gas-phase insertion pathway from HfF$_{4}$ + SiCl$_{2}$ to Hf(SiCl$_{2}$F)F$_{3}$ by r2SCAN-D4 on a saddle from the learned potential OrbMol-v2 (remark: not checked against measurements; DFT didn't confirm this saddle) => zero-point-exclusive TS energy relative to the reactants at infinite separation (S = 0 path, elementary step 2 of 2) -57.6 kJ/mol
abstraction reaction SiH$_{3}$CH$_{3}$ + OH → SiH$_{2}$CH$_{3}$ + H$_{2}$O in the gas phase by PW6B95-D3(BJ) on a saddle from the learned potential OrbMol-v2 (remark: not checked against measurements; DFT didn't confirm this saddle) => relative electronic energy of the doublet TS (separated reactants = 0) -12.7 kJ/mol
the gas-phase ligand exchange PtCl2(CO)2 + Si2H6 → PtHCl(CO)2 + SiH3SiH2Cl by PW6B95-D3(BJ) on a saddle from the learned potential OrbMol-v2 (remark: not checked against measurements; DFT didn't confirm this saddle) => electronic energy change from the separated reactants to the transition structure on the singlet potential energy surface 86.1 kJ/mol
the gas-phase abstraction SiH2Cl2 + OH → SiHCl2 + H2O by ωB97M-V on a saddle from the learned potential OrbMol-v2 (remark: not checked against measurements; DFT didn't confirm this saddle) => relative electronic energy of the doublet TS (separated reactants = 0) -3.0 kJ/mol
the gas-phase abstraction ScCl3 + SiCl3 → ScCl2 + SiCl4 by ωB97M-V on a saddle from the learned potential OrbMol-v2 (remark: not checked against measurements; DFT didn't confirm this saddle) => relative electronic energy of the doublet TS (separated reactants = 0) -34.9 kJ/mol
gas-phase Si$_{2}$H$_{6}$ activation by RhCl(CO) through oxidative addition to yield Rh(SiH$_{3}$)$_{2}$Cl(CO) by PW6B95-D3(BJ) on a saddle from the learned potential OrbMol-v2 (remark: not checked against measurements; DFT didn't confirm this saddle) => transition-state electronic energy relative to the separated reactants (triplet path, step 2 of 2) -41.9 kJ/mol